## CuInTeS in I212121, (011) surface, another cut
r²SCAN+rVV10 results
γ_surf: 0.58 J/m^2

## calcite-type InBO3, neutral O-site vacancy (V_O), O-rich chemical potentials
hybrid DFT (HSE06) results
defect formation enthalpy ΔHf: 5.78 eV